compound & space group & case & functional & result \\
\hline
zinc-blende gallium(III) antimonide & F-43m & (001) in-plane biaxial strain of -1% & PET-MAD-S 1.6+D3(BJ) (machine-learned potential) & E_strained − E_unstrained 1.317 meV atom⁻¹; average in-plane normal stress (+ tensile, − compressive) -0.773 GPa \\
Co2AgCu & R3m & +2% biaxial strain in the (0001) plane & EAM (force field) & E_strained − E_unstrained 7.308 meV atom⁻¹; average in-plane normal stress (+ tensile, − compressive) 4.297 GPa \\
Ca₃PSb & Pmm2 & (010) in-plane biaxial strain of -0.75% & r2SCAN+D3(BJ) & E_strained − E_unstrained 0.827 meV atom⁻¹; average in-plane normal stress (+ tensile, − compressive) -0.410 GPa \\
cubic V₄GaS₈ & - & under uniaxial strain of +1.2% in the [001] direction & CHGNet 0.3.0 (machine-learned potential) & E_strained − E_unstrained 0.295 meV atom⁻¹; uniaxial normal stress (compression negative) 0.406 GPa \\